{"formula": "SbGa₃P₂As₂", "sg": "R3m", "xc": "LAK", "density of states within about 0.2 eV of the Fermi level [states/eV per atom]": 0.294}
{"formula": "InAg₂Ni₃", "sg": "C2", "xc": "r2SCAN meta-GGA", "density of states within about 0.2 eV of the Fermi level [states/eV per atom]": 0.792}
{"formula": "A7 P", "sg": "R-3m", "case": "-3% biaxial strain in the (0001) plane", "xc": "r2SCAN+D3(BJ)", "density of states within about 0.2 eV of the Fermi level [states/eV per atom]": 0.178, "mean Fermi velocity [10⁵ m/s]": 7.714, "energy relative to the unstrained cell [meV/atom]": 21.63, "mean in-plane stress, positive in tension [GPa]": -7.527}
{"formula": "MnNiSi4", "sg": "P4/mmm", "xc": "r2SCAN+SOC", "density of states within about 0.2 eV of the Fermi level [states/eV per atom]": 0.432}
{"formula": "CrHf₈", "sg": "I4/mmm", "xc": "vdW-DF-C09", "density of states within about 0.2 eV of the Fermi level [states/eV per atom]": 1.515}
{"formula": "TaTe₂", "sg": "R3̄m", "xc": "optB88-vdW", "density of states within about 0.2 eV of the Fermi level [states/eV per atom]": 0.667, "shear modulus (Hill average) [GPa]": 18.84, "Young's modulus (Hill average) [GPa]": 47.27, "elastic constant C11 [GPa]": 92.30, "elastic constant C12 [GPa]": 20.70, "elastic constant C13 [GPa]": 13.10}
{"formula": "V₂WC", "sg": "Cmcm", "case": "+2% axial strain in the [100] direction", "xc": "OFR2", "density of states within about 0.2 eV of the Fermi level [states/eV per atom]": 0.476}
{"formula": "WSnS2Se2", "sg": "R3m", "case": "at 1.5 GPa", "xc": "MS1", "density of states within about 0.2 eV of the Fermi level [states/eV per atom]": 0.135}
{"formula": "Pd₅Ir", "sg": "C2/m", "case": "in the unit cell of IrNi₅", "xc": "GGA-PBEsol", "remark": "doubtful", "density of states within about 0.2 eV of the Fermi level [states/eV per atom]": 1.167}
{"formula": "AgPt₃", "sg": "Pmm2", "xc": "HSE06 hybrid DFT", "density of states within about 0.2 eV of the Fermi level [states/eV per atom]": 0.746, "mean Fermi velocity [10⁵ m/s]": 4.439}
{"formula": "Ag2AuSn", "sg": "P3m1", "case": "on the lattice of Ag2CuSn", "xc": "GGA-PBEsol", "density of states within about 0.2 eV of the Fermi level [states/eV per atom]": 0.327}
{"formula": "SnIrZr", "sg": "P6̄2m", "xc": "GGA-PBEsol", "density of states within about 0.2 eV of the Fermi level [states/eV per atom]": 0.181}
{"formula": "In₄LaCa", "sg": "F4̄3m", "xc": "r2SCAN+SOC", "density of states within about 0.2 eV of the Fermi level [states/eV per atom]": 0.645}
{"formula": "CaAuAs", "sg": "P-6m2", "xc": "PBEsol+D3(BJ)", "density of states within about 0.2 eV of the Fermi level [states/eV per atom]": 0.312, "mean Fermi velocity [10⁵ m/s]": 4.832}
{"formula": "Co₃Rh₃Mo₂", "sg": "Amm2", "xc": "GGA-PBEsol", "density of states within about 0.2 eV of the Fermi level [states/eV per atom]": 0.744, "spin polarisation near the Fermi level [%]": -3.08, "largest spin moment on one atom [μB]": 0.614}
{"formula": "La4CoBi2", "sg": "Cmmm", "xc": "GGA-PBEsol", "density of states within about 0.2 eV of the Fermi level [states/eV per atom]": 0.761, "shear modulus (Hill average) [GPa]": 22.74, "Young's modulus (Hill average) [GPa]": 59.33, "energy relative to the I4/mmm structure [meV/atom]": 37.62, "Poisson's ratio (Hill average)": 0.304, "longitudinal speed of sound in a polycrystal [km/s]": 3.114}
{"formula": "IrCo₃Ti₂", "sg": "R3̄m", "case": "+3.38% [112̄0]/[0001] shear strain", "xc": "TM", "density of states within about 0.2 eV of the Fermi level [states/eV per atom]": 1.398}
{"formula": "PdCoFeV", "sg": "Pmmm", "xc": "PBEsol+SOC", "remark": "doubtful", "density of states within about 0.2 eV of the Fermi level [states/eV per atom]": 0.514, "largest spin moment on one atom [μB]": 2.123, "largest orbital moment on one atom, in size [μB]": 0.044}
{"formula": "CrB", "sg": "Cmcm", "case": "+4.5% shear strain between [001] and [010]", "xc": "DFT-LDA", "density of states within about 0.2 eV of the Fermi level [states/eV per atom]": 0.648, "mean Fermi velocity [10⁵ m/s]": 3.499, "energy relative to the unstrained cell [meV/atom]": 12.46, "shear stress [GPa]": 11.09}
{"formula": "YPd5Al4", "sg": "P4/mmm", "case": "+1.5% uniaxial strain along [100], other dimensions held", "xc": "HSE06 hybrid DFT", "remark": "doubtful", "density of states within about 0.2 eV of the Fermi level [states/eV per atom]": 0.317}
{"formula": "Ir4AgGa3", "sg": "P4/mmm", "xc": "GGA-PBEsol", "remark": "doubtful", "density of states within about 0.2 eV of the Fermi level [states/eV per atom]": 0.362}
{"formula": "YScSe", "sg": "P4/nmm", "case": "+1.6% biaxial strain in the (001) plane, other dimensions held", "xc": "OFR2", "density of states within about 0.2 eV of the Fermi level [states/eV per atom]": 0.851}
{"formula": "RbPrSe2", "sg": "R-3m", "xc": "LDA (VWN)", "remark": "doubtful", "density of states within about 0.2 eV of the Fermi level [states/eV per atom]": 3.430}
{"formula": "D022 Al₃V", "case": "+3.6% [100]/[001] shear strain", "xc": "HSEsol", "density of states within about 0.2 eV of the Fermi level [states/eV per atom]": 0.118}
{"formula": "In₂Sc₆N", "sg": "Fm3̄m", "case": "ε_biax = +3% in the (111) plane", "xc": "DFT-LDA", "density of states within about 0.2 eV of the Fermi level [states/eV per atom]": 0.975}
{"formula": "Ge₂C₃", "sg": "Imma", "xc": "HSE06+D3(BJ)", "density of states within about 0.2 eV of the Fermi level [states/eV per atom]": 0.197}
{"formula": "IrFe₆Nb", "sg": "P4/mmm", "xc": "r2SCAN meta-GGA", "density of states within about 0.2 eV of the Fermi level [states/eV per atom]": 0.444, "spin polarisation near the Fermi level [%]": 8.18, "largest spin moment on one atom [μB]": 2.852}
{"formula": "CrB₂", "sg": "R3̄m", "xc": "rMS-RPBEl", "density of states within about 0.2 eV of the Fermi level [states/eV per atom]": 0.373}
{"formula": "layered perovskite RuSr₂O₄", "case": "pressurized to 15 GPa", "xc": "MS1", "density of states within about 0.2 eV of the Fermi level [states/eV per atom]": 0.436}
{"formula": "Au₇PtSc", "sg": "Imm2", "xc": "GGA-PBEsol", "density of states within about 0.2 eV of the Fermi level [states/eV per atom]": 0.436}
{"formula": "CuAl2-type Cr₂B", "xc": "DFT-LDA", "density of states within about 0.2 eV of the Fermi level [states/eV per atom]": 0.904}
{"formula": "SrPd2In", "sg": "Pmma", "case": "-2% biaxial strain in the (001) plane", "xc": "vdW-DF-cx", "density of states within about 0.2 eV of the Fermi level [states/eV per atom]": 0.406}